First-principles data

* DyMoC2 (Pnma): r²SCAN Vzz(Mo) 6.86 ×10²¹ V/m², asymmetry parameter η of the Mo EFG tensor 0.81, size of the Mo NMR quadrupolar coupling CQ 3.65 MHz, highest zero-field quadrupole resonance frequency of the Mo nuclei 0.996 MHz
* triclinic Al2Ga2Mg7 (P-1): r²SCAN real dielectric function ε1(633 nm) -27, ε″(633 nm) 32
* hexagonal Ti5Ge3N (P63/mcm): r²SCAN unscreened free-carrier plasma energy ħω_p 2.52 eV, minimum unscreened plasma energy over polarizations 2.18 eV, lowest-energy plasmon 17.48 eV, absorptance averaged over the solar spectrum in the opaque limit 48 %, luminous transmittance T_lum for a 10 nm thin film 24 %, hyperbolic bandwidth 0.00 eV
* monoclinic Ga8O18B4 (Cm): r²SCAN V/N 11 Å3/atom